Computed values

Calculations on the reaction C2H4(g) → C2H4* (addition to dangling bonds; one C atom bonds to each site) at the two atoms of one dimer (bare Ge and bare Ge) on Ge(001)-(2×1):H surface, apart from the reacting sites (2.56 nm² cell) with r²SCAN+rVV10 yield an interatomic distance of the shorter of the two new C-Ge bonds after the reaction of 2.03 Å and a length of the longer of the two newly formed C–Ge bonds in the product of 2.03 Å.